Calculated properties

Crystal  Case  Functional  Remark  Energy referenced to the polar Pca21 film [meV per formula unit]
Hf0.5Zr0.5O2:La (12.5 cat%) in the monoclinic P21/c phase with compensating V_O on 3.12% of sites  clamped to the polar phase's (111) plane at +2% biaxial strain, in its own lowest orientation, one quasi-random Hf14Zr14La4O62 cell  LDA  not checked against measurements; the polar phase is strongly distorted  18.1
tetragonal (P42/nmc) ZrO2 with uncompensated vacancies on 3.12% of the O sites  clamped to the polar phase's (111) plane at +2% biaxial strain, in its own lowest orientation, Zr32O62 cell  r2SCAN  the same calculation in r2SCAN+rVV10 missed its lab check  14.8
tetragonal Hf0.5Zr0.5O2 (P42/nmc)  clamped to the polar phase's (011) plane at -3% biaxial strain, in its own lowest orientation, one quasi-random Hf16Zr16O64 cell  HSE06 on r2SCAN+rVV10 geometries  the same calculation in r2SCAN+rVV10 missed its lab check; the tetragonal cell is distorted, and is tetragonal only on average  -73.8
HfO2 (Pbcn, SG 60) with aluminum at 12.5% of cation sites, charge neutrality being kept by oxygen vacancies at 3.12% of oxygen sites  clamped to the polar phase's (001) plane at 0% biaxial strain, in its own lowest orientation, one quasi-random Hf28Al4O62 cell  PBEsol  not checked against measurements; a more distorted form of the stress-free polar phase is lower  32.5
antipolar orthorhombic Pbca HfO2 with a gadolinium cation fraction of 6.25% and a compensating oxygen-vacancy concentration of 1.56% of O sites  clamped to the polar phase's (111) plane at -2% biaxial strain, in its own lowest orientation, one quasi-random Hf30Gd2O63 cell  HSE06 on r2SCAN+rVV10 geometries  not checked against measurements  -10.8
P42/nmc tetragonal HfO2, Er on 6.25% of cation sites, compensating O vacancies on 1.56% of O sites  clamped to the polar phase's (111) plane at +2% biaxial strain, in its own lowest orientation, one quasi-random Hf30Er2O63 cell  r2SCAN  the same calculation in r2SCAN+rVV10 missed its lab check; the tetragonal cell is distorted, and is tetragonal only on average  14.0
antipolar orthorhombic Pbca HfO2 with a barium cation fraction of 6.25% and a compensating oxygen-vacancy concentration of 3.12% of O sites  clamped to the polar phase's (111) plane at 0% biaxial strain, in its own lowest orientation, one quasi-random Hf30Ba2O62 cell  HSE06 on r2SCAN+rVV10 geometries  not checked against measurements  -23.7
Sc-doped polar orthorhombic HfO2 (Pca2₁) with Sc on 6.25% of cation sites and charge-compensating vacancies on 1.56% of O sites  clamped to the polar phase's (001) plane at -2% biaxial strain, in its own lowest orientation, one quasi-random Hf30Sc2O63 cell  r2SCAN+rVV10  not checked against measurements  -25.8
La-doped polar orthorhombic HfO2 (Pca2₁) with La on 6.25% of cation sites and charge-compensating vacancies on 1.56% of O sites  clamped to the polar phase's (001) plane at -3% biaxial strain, in its own lowest orientation, one quasi-random Hf30La2O63 cell  LDA  not checked against measurements  -58.7
polar orthorhombic (Pca21) Hf0.5Zr0.5O2 with La on 6.25% of the cation sites and Ta on 6.25% of the cation sites  clamped to the polar phase's (001) plane at +2% biaxial strain, in its own lowest orientation, one quasi-random Hf14Zr14La2Ta2O64 cell  PBEsol  not checked against measurements  -9.8
tetragonal P42/nmc Hf0.5Zr0.5O2 with Y and Ta substituting 6.25% and 6.25% of the cations, respectively  clamped to the polar phase's (001) plane at -2% biaxial strain, in its own lowest orientation, one quasi-random Hf14Zr14Y2Ta2O64 cell  r2SCAN+rVV10  this method missed its lab check  26.4
HfO2 + 6.25 at.% Sn (cation basis), orthorhombic Pbca, antipolar  clamped to the polar phase's (111) plane at +2% biaxial strain, in its own lowest orientation, one quasi-random Hf30Sn2O64 cell  LDA  not checked against measurements  -4.6